Simulation summary

Crystal, Symmetry, Case, Theory, Remark, Result
WVSSe3, -, ultrathin sheet, DFT-PBEsol, -, mean density of states in a window of roughly ±0.2 eV centred on EF 0.658 states/eV per atom
Ge2S3Se, "P3m1, No. 156", at 1 GPa, DFT-PBE, -, mean density of states in a window of roughly ±0.2 eV centred on EF 0.145 states/eV per atom
BaLaFe2O6, Fm-3m, -, DFT-PBEsol, -, mean density of states in a window of roughly ±0.2 eV centred on EF 0.333 states/eV per atom; spin polarization around the Fermi energy -50.16 %; highest spin moment of any atom 2.633 μB
PdCoOSe, "R3m, No. 160", -, DFT (r2SCAN), -, mean density of states in a window of roughly ±0.2 eV centred on EF 0.443 states/eV per atom; mean carrier speed at the Fermi energy 2.854 10⁵ m/s
FeIrPt2, "Fm-3m, No. 225", lattice fixed to that of FeIrNi2, DFT-PBE, -, mean density of states in a window of roughly ±0.2 eV centred on EF 0.962 states/eV per atom; mean carrier speed at the Fermi energy 3.859 10⁵ m/s; spin polarization around the Fermi energy -10.49 %; highest spin moment of any atom 2.438 μB
FeCoNi, "P3m1, No. 156", -2% axial strain in the [0001] direction, DFT-PBEsol, -, mean density of states in a window of roughly ±0.2 eV centred on EF 1.301 states/eV per atom; mean carrier speed at the Fermi energy 2.331 10⁵ m/s; spin polarization around the Fermi energy -60.05 %; highest spin moment of any atom 2.331 μB; total energy per atom referenced to zero strain 4.920 meV atom⁻¹; stress along the uniaxial loading direction (positive for tension) -6.713 GPa
BaSrPb2O6, "P4/mmm, No. 123", -, DFT (LDA), doubtful, mean density of states in a window of roughly ±0.2 eV centred on EF 0.081 states/eV per atom
BiCoS3, P4mm, "+2% uniaxial strain along [001], other dimensions held", DFT-PBE, -, mean density of states in a window of roughly ±0.2 eV centred on EF 0.773 states/eV per atom
ZrHfN2, "P4/mmm, No. 123", -, DFT (r2SCAN), -, mean density of states in a window of roughly ±0.2 eV centred on EF 0.299 states/eV per atom; mean carrier speed at the Fermi energy 10.54 10⁵ m/s
TaMoSe2Te2, "P3m1, No. 156", ε_biax = +0.8% in the (0001) plane, rev-vdW-DF2, -, mean density of states in a window of roughly ±0.2 eV centred on EF 0.519 states/eV per atom; total energy per atom referenced to zero strain 1.437 meV atom⁻¹; ⟨σ∥⟩ (tension positive) 1.316 GPa
W2IrAg, "Pmm2, No. 25", at 6 GPa, optB86b-vdW, -, mean density of states in a window of roughly ±0.2 eV centred on EF 0.644 states/eV per atom; mean carrier speed at the Fermi energy 4.016 10⁵ m/s
VSn3S8, -, "ultrathin sheet, in-plane strain: +1.5%, biaxial", RPBE, "doubtful: the cells may be in different spin or electronic states, so their differences needn't come from the stated change", mean density of states in a window of roughly ±0.2 eV centred on EF 0.320 states/eV per atom; spin polarization around the Fermi energy 97.45 %; highest spin moment of any atom 0.877 μB